Crystal & Symmetry & Case & Method & Remark & Defect formation energy [eV] \\
\hline
HfRhP & P31m & neutral Rh-on-P antisite defect (next to 3 Hf and 6 Rh), 27-site supercell, all Δμ = 0 relative to the elemental phases & HSE06 hybrid DFT & doubtful: it includes the strain energy of another functional's geometry & 2.2 \\
SrTi2Nb2O6 & P4/mmm & neutral O vacancy defect (4-fold site), 33-site supercell, all Δμ = 0 relative to the elemental phases & DFT (PBEsol) & - & 6.4 \\